Simulation summary

aluminium arsenide in F-43m, recoil event initiated on the arsenic sublattice, PKA coordinated by 4 Al, 144-atom supercell, 0 K, recoil direction [0.17 -1 0.01], 48° from the direction to a bonded neighbor, impact parameter 1.6 Å with the Al atom 4.4 Å ahead, single trajectory, PKA energy 17.2 eV; r²SCAN molecular dynamics; kinetic energy of the primary knock-on atom at 677.84 fs 0.24 eV